| Formula | Case | Functional | Remark | SAM thickness (uncoated surface's top atom to molecules' top atom, H atoms excluded) [Å] |
|---|---|---|---|---|
| unfunctionalized AlN(10-10) | ordered monolayer of the thiol C11H25NS (R-SH → RS* + H*, R = 11-aminoundecyl, H* on a surface anion), coverage 2.59 molecules nm⁻², 2 per surface cell | rev-vdW-DF2 | this kind of calculation missed its lab check | 8.9 |